{"compound": "CuCrF6", "space_group": "R-3", "system": "element: Cu", "method": "r2SCAN+U+V (U and V by linear response)", "DFT+U+V bandgap E_g (r2SCAN functional) [eV]": 2.20}
{"compound": "DyLuS3", "space_group": "R3", "system": "gap: HSE06, wavelength: 589, thickness: 500", "method": "PBE with independent particles and HSE06's gap, at 589 nm", "remark": "4f levels left out", "sub-direct-gap refractive index n(589 nm)": 2.55, "birefringence Δn at 589 nm for a photon energy below the direct gap": 0.071}
{"compound": "Li5Mn3P4", "space_group": "P-4m2", "method": "r²SCAN", "remark": "the magnetic order is undecided", "net magnetization [μB/atom]": 0.34}
{"compound": "Na5NpO6", "space_group": "C2/m", "method": "r²SCAN", "calculated density [g/cm^3]": 4.83, "ΔE vs. competing phases [meV atom⁻¹]": -40, "atomisation energy per atom [eV atom⁻¹]": 4.50}
{"compound": "Rb2MnVF6", "space_group": "Fm-3m", "method": "r2SCAN+U", "net magnetization [μB/atom]": 0.20}
{"compound": "Na6BeO4", "space_group": "P6_3mc", "method": "r²SCAN", "cell volume per atom [Å³ per atom]": 11.6}
{"compound": "AlPO4", "space_group": "Cc", "method": "PBE", "calculated minimum direct energy gap [eV]": 5.56}
{"compound": "Ti2Co4SnSi", "space_group": "R-3m", "method": "r²SCAN", "net magnetization [μB/atom]": 0.50}
{"compound": "SrLuNi8B2", "space_group": "P6/mmm", "method": "r²SCAN", "elastic shear modulus [GPa]": 71, "elastic modulus (E) [GPa]": 185}
{"compound": "HfSiO4", "space_group": "I4_1/amd", "method": "r2SCAN0", "net magnetization [μB/atom]": 0.00}
{"compound": "RbLuS2", "space_group": "R-3m", "method": "r2SCAN+rVV10", "calculated minimum direct energy gap [eV]": 3.43}
{"compound": "Mn10Ir16P3", "space_group": "Cmmm", "method": "r²SCAN", "E_form [eV atom⁻¹]": -0.33}
{"compound": "KSb(BO3)2", "space_group": "R-3c", "method": "r²SCAN", "calculated density [g/cm^3]": 3.68, "ΔE vs. competing phases [meV atom⁻¹]": -16, "atomisation energy per atom [eV atom⁻¹]": 5.50}
{"compound": "BaAuAs", "space_group": "P6_3/mmc", "method": "PBE", "net magnetization [μB/atom]": 0.00}
{"compound": "RbRu3O6", "space_group": "Cmcm", "method": "r2SCAN+rVV10", "E_form [eV atom⁻¹]": -1.21}
{"compound": "MnCuBe4", "space_group": "F-43m", "method": "PBE", "E_form [eV atom⁻¹]": -0.07}
{"compound": "Y3Ag3Sn2Se8", "space_group": "R-3m", "system": "compare: mixture", "method": "RPBE", "V_RPBE [Å³ per atom]": 26.44, "RPBE formation energy [eV atom⁻¹]": -0.942}
{"compound": "Na5Cu3Au2O10", "space_group": "C2/m", "method": "r2SCAN+rVV10", "cell volume per atom [Å³ per atom]": 12.0}
{"compound": "CoFe2Se4", "space_group": "Pban", "method": "r²SCAN", "cell volume per atom [Å³ per atom]": 24.5}
{"compound": "Sc12NiSi7", "space_group": "Imm2", "system": "non-spin-polarized", "method": "PBE", "calculated density [g/cm^3]": 3.43, "atomisation energy per atom [eV atom⁻¹]": 5.00, "density of states at the Fermi level [per eV per atom]": 0.75}
{"compound": "LiHfAs2", "space_group": "R-3m", "system": "non-spin-polarized", "method": "r²SCAN", "K_0 [GPa]": 51}
{"compound": "CaLaMnO4", "space_group": "Aem2", "method": "r2SCAN+U+rVV10", "remark": "the magnetic order is undecided", "net magnetization [μB/atom]": 0.57}
{"compound": "MgPtAu4", "space_group": "Cm", "method": "r²SCAN", "K_0 [GPa]": 153}
{"compound": "KPO2F2", "space_group": "P2_1/m", "method": "PBE", "calculated minimum direct energy gap [eV]": 5.18}